Computed values

A surface O atom (bonded to Si, and to Si of the adsorbate; accepting an H bond from O; 0.1 Å above the adsorbate-free surface's top heavy atom) beside the adsorbed product of the step O-SiH(NMe2)2* + O3 → O-Si(NMe2)2(OOOH)* (earlier: SiH(NMe2)3 binds at O-H and loses NMe2 as HNMe2) on α-cristobalite SiO2(101) with 4.9 single silanols per nm² (coverage 0.61 per nm²) was studied in r2SCAN+rVV10 (remark: the product may have lower forms), where its length of the O–Si bond equals 1.62 Å, its oxygen–silicon bond distance to the adsorbate equals 1.63 Å and its H···A contact length of the accepted hydrogen bond (D = O) equals 2.20 Å.